Compound & System & Theory & Remark & Result \\
\hline
isolated slab with 8 metal-atom layers built from bulk ferroelectric Pca21 HfO$_2$ in the (101) orientation & polar axis c, with 3 H2O taken up on each face per 36 Å² cell & r²SCAN+rVV10 & not checked against measurements; it may have no barrier to the lower form; only metastable & change from the bulk in the spacing between cation layers 7 and 8 (counted from the polarization's positive face) 2.7 % \\
initially bare amorphous InGaZnO$_4$ slab with 3.4 O/nm² removed and 2 Br added in place of each & 1.16 nm² cell & r²SCAN+rVV10 & a rebuilt layer, which a real surface needn't reach; from a provisional projection; one patch of a glass that a learned potential made & mean ICOHP of the intact back bonds to O before the modification (surface In bonded to 3 Br of the added atoms) -3.42 eV; mean ICOHP of the intact back bonds to O after the modification (surface In bonded to 3 Br of the added atoms) -3.51 eV \\
SiOCH model surface of methylated a-SiO$_2$ (2.8 Si-CH$_3$/nm², 1.4 OH/nm²) & reaction O-[C3H9Si]* + MoO2Cl2 → O-MoOCl2(O[C3H9Si])* at a full inhibitor layer of (dimethylamino)trimethylsilane (bound by SiMe3(NMe2) + H* → SiC3H9* + C2H7N; 0.7 per nm²), 1.45 nm² cell & rev-vdW-DF2//r²SCAN+rVV10 & not checked against measurements; one patch of a glass that a learned potential made; the slab may have a lower form & transition-state energy (relative to the separated reactants) 1.06 eV; activation barrier (from the adsorbed state) 1.48 eV; reaction energy (from the separated reactants to the adsorbed products) -0.50 eV \\
step from cyclo[CCCH$_2$CH$_2$CCCH$_2$CH]* and O* (initial state) to cyclo[CCCH$_2$CH$_2$CCCHCH]* and OH* (final state) on the Ru(0001) facet & - & harmonic transition-state theory on RPBE//rev-vdW-DF2 & - & log10 of the forward rate constant in s⁻¹ (200 °C, per site at unit coverages) -2.9; log10 of the forward rate constant in s⁻¹ (300 °C, per site at unit coverages) -0.1; log10 of the forward rate constant in s⁻¹ (400 °C, per site at unit coverages) 2.0; log10 of the backward rate constant in s⁻¹ (300 °C, per site at unit coverages) 2.8 \\